Calculations on Ti8C3N2 [C2/m] with MS1 yield a density of states N(E) averaged over approximately EF ± 0.4 eV of 0.456 states/eV per atom.

With DFT (PBEsol), we obtain for RuCoSrGe2 [I-4m2, #119] a formation energy from the elements of -0.48 eV per atom.

Calculations on half-Heusler BiPdGd(110) (4.7 Å film) with MS0 yield a largest local magnetic moment (spin contribution) of 6.909 Bohr magnetons.

With BEEF-vdW, we obtain for a neutral scandium-on-selenium antisite (5-fold site) in ScY3La3Se8 [R-3m, #166] (30-atom cell, from the pure elements) (remark: doubtful: it includes the strain energy of another functional's geometry) a ΔEf of 4.18 eV.

Calculations on a neutral Sn-on-Ag antisite in AgSn5 [Fmmm] (24-atom cell) with r2SCAN meta-GGA yield a density of states N(E) averaged over approximately EF ± 0.4 eV of 0.440 states/eV per atom.

Calculations on CrSb3S8 [R-3m, #166] with r2SCAN+rVV10 yield a density of states N(E) averaged over approximately EF ± 0.4 eV of 0.287 states/eV per atom, a spin polarisation in the vicinity of the Fermi level of -9.15 % and a largest local magnetic moment (spin contribution) of 2.583 Bohr magnetons.

Calculations on Zn2AgPd [Fm-3m, #225] with DFT (PBEsol) (remark: without LO-TO splitting) yield a highest Γ-point phonon frequency of 180 1/cm.

With HSE06 hybrid DFT, we obtain for the (11-20) surface of Pd2CuIn [P3m1] (5.8 Å film) a density of states N(E) averaged over approximately EF ± 0.2 eV of 0.372 states/eV per atom.

Calculations on aluminum-site zinc in AlFe2B2 MAB phase (20% Zn) with DFT (PBEsol) yield a unit cell dimension a of 2.888 Å, a b lattice parameter of 10.99 Å, a c-axis lattice parameter of 2.805 Å, a ⟨d⟩ from the doped site to its 2 NNs of 2.241 Å and a volumetric strain based on volume per atom of 0.314 %.

With DFT-LDA, we obtain for the neutral sulfur self-interstitial in MoWNbS6 [P3m1, #156] (36-atom cell) (remark: doubtful: the cell, or its vacuum, may be too small for this result) a density of states N(E) averaged over approximately EF ± 0.4 eV of 0.310 states/eV per atom.

With HSE12, we obtain for ordered Mg0.5Cd0.5S [Pna21, #33] a theoretical minimum direct energy gap of 3.665 eV.

With vdW-DF3-opt1, we obtain for In2La3Ge [P-3m1, #164] (remark: doubtful: it includes the strain energy of another functional's geometry) a formation energy from the elements of -0.59 eV per atom.